Simulation summary

1. *Mo(HI)(NH)I₃ → *Mo(NH)I₃ + *HI on β-Mo₂N(001) (Mo/N-terminated): optB88-vdW//rev-vdW-DF2 (remark: the same calculation in rev-vdW-DF2 missed its lab check; the program warned about an electronic state; only an estimate, as no saddle converged) activation barrier from the adsorbed reactant 0.20 eV
2. surface reaction SiHI₂* → SiHI* + I* on the Si-terminated MnP-type RhSi(011) surface (axes b < a < c): RPBE//rev-vdW-DF2 activation barrier from the adsorbed reactant 0.07 eV